DFT results

β-Ga2O3 (C2/m), S on O's site next to a vacancy of Ga, charge 0, spin 1/2, on the Ga site with 4 O at a mean 1.84 Å and the O site with 3 Ga at a mean 1.87 Å, about C1 symmetry, nucleus: Ga with 6 O at 1.92 to 2.13 Å, 3.63 Å from the atom with the most spin by r²SCAN on HSE06 geometries (remark: a lower, rearranged state exists; the isotropic part lacks core polarization; in a test radical the isotropic part was over 25% off the all-electron value) → isotropic hyperfine parameter a(⁶⁹Ga) -21.3 MHz, axial hyperfine coupling constant b of ⁶⁹Ga (with A∥ = a + 2b) 1.01 MHz
wurtzite GaN, P–P complex (P_N–P_N), charge +1, spin 1/2, about Cs symmetry, nucleus: Ga with 4 N at 1.93 to 1.95 Å, 5.04 Å from the atom with the most spin, mean of 2 alike by DD-PBE0 on HSE06 geometries (remark: this charge is never the stable one; the isotropic part lacks core polarization) → isotropic hyperfine parameter a(⁶⁹Ga) 5.19 MHz, axial hyperfine coupling constant b of ⁶⁹Ga (with A∥ = a + 2b) 2.88 MHz
zinc-blende GaP, Si–vacancy complex (Si_Ga–V_Ga), charge -1, spin 1/2, about C1 symmetry, nucleus: Ga with 4 P at 2.35 to 2.38 Å, 2.35 Å from the atom with the most spin by hybrid DFT (HSE06) (remark: the isotropic part lacks core polarization) → isotropic hyperfine parameter a(⁶⁹Ga) -46.3 MHz, axial hyperfine coupling constant b of ⁶⁹Ga (with A∥ = a + 2b) 2.56 MHz
zinc-blende GaAs (F-43m), C on As's site next to a vacancy of As, charge -1, spin 1/2, about C1 symmetry, nucleus: Ga with 4 As at 2.45 to 2.46 Å, 4.14 Å from the atom with the most spin by PBEsol on HSE06 geometries (remark: this charge is never the stable one; the isotropic part lacks core polarization) → isotropic hyperfine parameter a(⁶⁹Ga) 156 MHz, axial hyperfine coupling constant b of ⁶⁹Ga (with A∥ = a + 2b) 5.18 MHz